Within DFT-r2SCAN, an O atom (bonded to 3 In and 1 Zn; 3.29 Å from the defect) at an O vacancy holding two H (charge +2; as one H on metal and a hydroxyl; the missing O was bonded to 3 Ga; nearest metals Ga at 1.6 Å, Ga at 2.1 Å, Ga at 2.7 Å, Ga at 2.9 Å and In at 3.4 Å) in amorphous InGaZnO4 (cooled at 3 K/ps) (remark: not checked against measurements; a learned potential made the glass; includes a lasting rearrangement of the glass; without the cell's charged background, about 0.2 eV higher per unit of positive charge; with the core hole its sign may differ) is found to have an initial-state oxygen 1s core-electron binding energy minus its mean value in the film without defects of -0.02 eV and an initial-state O 1s core-level binding energy shift relative to the same atom in the defect-free structure of 0.14 eV.

Substitutional Fe on the Si site (Fe(Si)) in CoSi2 [Fm-3m] was studied in r²SCAN + defect scattering theory (remark: not checked against measurements), where its residual resistivity per atomic percent in the dilute limit equals 17.4 μΩ cm per at.%.

Within HSE06-D3(BJ)//r²SCAN+rVV10, the reaction GaCl3(PMe3)* + 3 H* (on O) → Ga vacancy holding 3 H + GaCl3(PMe3)(g) at a top Ga atom (originally bonded to 3 O) on bare β-Ga2O3(010) (1.37 nm² cell) (remark: not checked against measurements; a state may be metastable; the surface is metastable, as it has a lower form) is found to have a desorption energy of the volatile etch product of 3.24 eV.

a 4-layer stack of H-MoTe2 in AbA BcB CaC AbA stacking (sites labeled bottom to top, uppercase for anions, carriers induced equally by top and bottom gates, Fermi-Dirac occupations at 300 K, frozen geometry) was studied in rev-vdW-DF2 with spin-orbit coupling (remark: not checked against measurements), where its n_3/n_tot (layers numbered from the bottom) at electron doping n_tot = 1×10¹³ cm⁻² equals 0.22, its n_4/n_tot (layers numbered from the bottom) at electron doping n_tot = 1×10¹³ cm⁻² equals 0.07, its n_1/n_tot (layers numbered from the bottom) at electron doping n_tot = 3×10¹³ cm⁻² equals 0.33, its n_2/n_tot (layers numbered from the bottom) at electron doping n_tot = 3×10¹³ cm⁻² equals 0.32, its n_3/n_tot (layers numbered from the bottom) at electron doping n_tot = 3×10¹³ cm⁻² equals 0.23 and its n_4/n_tot (layers numbered from the bottom) at electron doping n_tot = 3×10¹³ cm⁻² equals 0.12.

Within DFT-PBEsol, monoclinic (P21/c) HfO2 with Er on 18.8% of the cation sites and compensating vacancies on 4.69% of the O sites (stress-free, one quasi-random Hf26Er6O61 cell) (remark: not checked against measurements) is found to have a minimum pseudocubic lattice parameter of 5.168 angstrom, a bpc (apc ≤ bpc ≤ cpc) of 5.194 angstrom and a longest pseudocubic lattice constant of 5.310 angstrom.

(dimethylamino)trimethylsilane adsorbed on Cu2O(100) surface bearing 5.6 bridging OH groups per nm², representing the native oxide of copper (1.43 nm² of surface per supercell) was studied in transition-state theory on HSE06-D3(BJ)//r²SCAN+rVV10 (remark: not checked against measurements), where its kB T² d ln k_des/dT for molecular desorption at 250 °C equals 0.97 eV, its log10(k_des/s⁻¹) for molecular desorption at 150 °C equals 6.2, its log10(k_des/s⁻¹) for molecular desorption at 250 °C equals 8.4, its log10(k_des/s⁻¹) for molecular desorption at 350 °C equals 9.9 and its log10(k_des/s⁻¹) for molecular desorption at 450 °C equals 11.0.

I atom transfer from adsorbed SiI3OH to the Si-terminated Mo3Si(110) surface, leaving SiI2OH* was studied in rev-vdW-DF2 (remark: this method missed its lab check; the barrier may be too low, as DFT didn't follow the whole path), where its ETS − EIS, with the adsorbed reactant as initial state equals 0.39 eV and its apparent activation energy relative to the gas-phase reactant equals -1.96 eV.

Within r²SCAN + spin-orbit coupling, B2 AlOs (at the r2SCAN equilibrium geometry) is found to have a ⟨vF⟩ of 7.80 ×10⁵ m/s.

Within RPBE on rescaled rev-vdW-DF2 geometries, substitutional Br at the Ni site 5.0 Å below the Ni/Si-terminated NiSi(010) surface (shortest axis b, longest axis c) (remark: the same calculation in rev-vdW-DF2 missed its lab check on pure metals; metastable, as a structure with a displaced host atom lies lower) is found to have an E_sub (Br from HBr(g) − ½ H2(g), Ni to FM bulk Ni) of 5.95 eV.

Within rev-vdW-DF2, Ru(C2H4) adsorbed on Ru(0001) (remark: this method missed its lab check) is found to have a formation energy referenced to solid Ru and gas-phase CH4 and H2 of 2.27 eV.

Within DFT-r2SCAN, interstitial H in amorphous In-Ga-Zn oxide (In:Ga:Zn = 1:2:1) (charge +1, as a hydroxyl whose O is bonded to Zn at 2.06 Å, In at 2.20 Å, In at 2.32 Å, with the next O 1.79 Å from H) (remark: a learned potential made the glass; this method's wavenumbers just missed their lab check) is found to have a harmonic O–H bond-stretching wavenumber of 3367 cm⁻¹, a r(O–H) of 0.983 angstrom and a net atomic charge of H from Bader analysis of 0.59 e.

Within HSE06 ΔSCF on r²SCAN geometries, a Zn atom (neighbours O at 1.93, 2.00 and 2.01 Å; H at 1.65 Å; nearest metal Zn at 2.66 Å; 1.65 Å from the defect) at an O vacancy holding one H (charge -1; as H on metal; the missing O was bonded to 2 Ga and 1 Zn; nearest metals Ga at 1.6 Å, Ga at 1.7 Å, Zn at 2.1 Å, Zn at 2.6 Å and Zn at 3.5 Å) in a-Ga-Zn-O (cation ratio Ga:Zn = 1:2) (remark: not checked against measurements; a learned potential made the glass; metals trap two of the electrons, and in HSE06 such forms are almost never as stable as charge +1; without the cell's charged background, about 0.2 eV higher per unit of positive charge) is found to have a zinc 2p core-level binding energy minus its mean value in the film without defects of -0.30 eV.

Ti(CH3)Cl2* → TiCl2* + CH3* on Al-terminated γ-TiAl(110) was studied in r²SCAN+rVV10//rev-vdW-DF2 (remark: this method puts whole depositions too far uphill; the energy of spin polarization is rev-vdW-DF2's; the slab's lower magnetic state isn't used), where its reaction energy for separately adsorbed reactants and products equals 0.38 eV.

Within DFT (LDA), an anatase cell of 8 TiO2 units in which erbium replaces 2 of the titanium atoms and 1 oxygen atom is missing (lowest-energy config. found, stress = 0, SG P1, ideal anatase axes, a ≤ b, single domain, const. strain, T = 0 K) (remark: the same calculation in r2SCAN+rVV10 missed its lab check; the anatase cell is probably only metastable; the anatase cell is partly reconstructed) is found to have an orientationally averaged static dielectric constant of 19.2, a static dielectric constant ε0 in the a direction of 15.9, a static dielectric tensor component εbb of 21.9 and a total (ionic + electronic) dielectric constant in the c direction of 19.8.

Within DD-PBE0 on HSE06 geometries, As on C's site next to a vacancy of C in C [Fd-3m] (charge 0, spin 1/2, about C2h symmetry, nucleus: As with 6 C at 1.99 to 2.02 Å, part of the defect, 2.01 Å from the atom with the most spin) (remark: the isotropic part lacks core polarization) is found to have an A_iso(⁷⁵As) of -187 MHz and a ⁷⁵As anisotropic HFCC (A∥ − A_iso)/2 of 9.43 MHz.

the reaction Ti(N(CH3)2)2(NH2)Cl2* → Ti(N(CH3)2)2(NH)Cl2* + H* on N/Ti-terminated TiN(100) was studied in rev-vdW-DF2 (remark: this method puts whole depositions too far uphill), where its reaction energy for separately adsorbed reactants and products equals 0.57 eV.